{"formula": "InGaZnO4 (R3m) with W on 25% of the Zn sites (3.1×10²¹ cm⁻³)", "case": "crystal with Ga and Zn in separate layers, periodic array of neutral dopants, at the undoped r2SCAN lattice, site symmetry m, no spin-orbit coupling", "xc": "HSE06 on r²SCAN geometries", "remark": "not checked against measurements; another form is close in energy, and other methods may prefer it", "height of the Fermi level above the conduction band bottom for rigid-band doping of the pure crystal to the same free-electron density [eV]": 2.006, "rigid-band DOS at E_F of the host at the same n-type carrier concentration [per eV per cm³]": 3.2e+21}
{"formula": "antimony-doped 4H-SiC (P6_3mc) with [Sb_C] = 7.6×10²⁰ cm⁻³ (1.56% of that sublattice)", "case": "dopants: neutral and periodic, site: hexagonal, neighbors: 4 Si, lattice: undoped r2SCAN, site symmetry: 3m, SOC: off", "xc": "r²SCAN", "remark": "not checked against measurements; another form is close in energy, and other methods may prefer it", "height of the Fermi level above the conduction band bottom for rigid-band doping of the pure crystal to the same free-electron density [eV]": 0.290, "rigid-band DOS at E_F of the host at the same n-type carrier concentration [per eV per cm³]": 5.7e+21}
{"formula": "Bi-doped Si (Fd-3m, 2.3×10²⁰ cm⁻³, 0.463 at.% substitutional Bi)", "case": "periodic dopants in charge state q = 0, undoped lattice parameters from r2SCAN, w/o SOC", "xc": "TASK on r²SCAN geometries", "remark": "not checked against measurements", "penetration of the Fermi level into the conduction band of the impurity-free host with as many electrons in a uniform positive background [eV]": 0.123}
{"formula": "heavily hafnium-doped β-Ga2O3 (C2/m) with dopants occupying 8.33% of the gallium sites (3.2×10²¹ atoms/cm³)", "case": "periodic neutral impurity centers, 6 O in the first coordination shell, pristine r2SCAN lattice vectors, non-SOC calculation", "xc": "LAK on r²SCAN geometries", "remark": "not checked against measurements", "penetration of the Fermi level into the conduction band of the impurity-free host with as many electrons in a uniform positive background [eV]": 1.889}
{"formula": "4H-SiC (P63mc) doped with antimony to 1.3×10²¹ cm⁻³ (2.78% of the carbon sites)", "case": "dopants: neutral and periodic, site: hexagonal, neighbors: 4 Si, lattice: undoped r2SCAN, site symmetry: 3m, SOC: off", "xc": "LAK on r²SCAN geometries", "remark": "not checked against measurements; another form is close in energy, and other methods may prefer it", "penetration of the Fermi level into the conduction band [eV]": 0.259}
{"formula": "Bi-doped Si3Ge (P-4m2, 2.08% of Si sites substituted, 7.5×10²⁰ cm⁻³)", "case": "ordered alloy, periodic array of neutral dopants, site beside 2 Si and 2 Ge, at the undoped r2SCAN lattice, site symmetry mm2, no spin-orbit coupling", "xc": "TASK on r²SCAN geometries", "remark": "not checked against measurements; another form is close in energy, and other methods may prefer it; the sampled k-points may miss some valleys", "penetration of the Fermi level into the conduction band of the impurity-free host with as many electrons in a uniform positive background [eV]": 0.466}
{"formula": "heavily tantalum-doped β-Ga2O3 (C2/m) with dopants occupying 4.17% of the gallium sites (1.6×10²¹ atoms/cm³)", "case": "periodic neutral impurity centers, 6 O in the first coordination shell, pristine r2SCAN lattice vectors, non-SOC calculation", "xc": "TASK on r²SCAN geometries", "remark": "not checked against measurements; dopant states pin the Fermi level, so the carrier count is an estimate", "height of the Fermi level above the conduction band bottom for rigid-band doping of the pure crystal to the same free-electron density [eV]": 1.088, "rigid-band DOS at E_F of the host at the same n-type carrier concentration [per eV per cm³]": 2e+21}
{"formula": "InP (space group F-43m) doped with 7.3×10²⁰ cm⁻³ Se occupying 3.7% of the P sublattice", "case": "periodically arranged neutral impurities, cell dimensions from r2SCAN+rVV10 for the undoped crystal, no spin-orbit interaction", "xc": "r²SCAN", "remark": "not checked against measurements; the sampled k-points may miss some valleys", "penetration of the Fermi level into the conduction band of the impurity-free host with as many electrons in a uniform positive background [eV]": 0.945}
{"formula": "N-site-doped GaN (P63mc, [O]/([O]+[N]) = 2.78%, N_O = 1.2×10²¹ cm⁻³)", "case": "periodic dopants in charge state q = 0, undoped lattice parameters from r2SCAN, w/o SOC", "xc": "LAK on r²SCAN geometries", "remark": "not checked against measurements", "penetration of the Fermi level into the conduction band of the impurity-free host with as many electrons in a uniform positive background [eV]": 1.304}
{"formula": "As-doped Si3Ge (P-4m2, 3.12% of Ge sites substituted, 3.8×10²⁰ cm⁻³)", "case": "ordered alloy supercell, periodic charge-neutral doping, pristine r2SCAN lattice constants, SOC not included", "xc": "r²SCAN", "remark": "not checked against measurements; the sampled k-points may miss some valleys", "penetration of the Fermi level into the conduction band of the impurity-free host with as many electrons in a uniform positive background [eV]": 0.298}
{"formula": "In2O3:H (Ia-3, 4.17% of O sites, [H] = 1.9×10²¹ cm⁻³)", "case": "periodic dopants in charge state q = 0, undoped lattice parameters from r2SCAN, w/o SOC", "xc": "LAK on r²SCAN geometries", "remark": "not checked against measurements", "height of the Fermi level above the conduction band bottom for rigid-band doping of the pure crystal to the same free-electron density [eV]": 1.654, "rigid-band DOS at E_F of the host at the same n-type carrier concentration [per eV per cm³]": 2.4e+21}
{"formula": "ZnO:Hf (P6_3mc, N_Hf = 8.8×10²⁰ cm⁻³, substitutional on 2.08% of the Zn sublattice)", "case": "periodic dopants in charge state q = 0, undoped lattice parameters from r2SCAN, w/o SOC", "xc": "TASK on r²SCAN geometries", "remark": "not checked against measurements", "penetration of the Fermi level into the conduction band of the impurity-free host with as many electrons in a uniform positive background [eV]": 1.419}